Calculated properties

1. Ba2GaSe3 (P21/c): r²SCAN net moment 0.0 μB/atom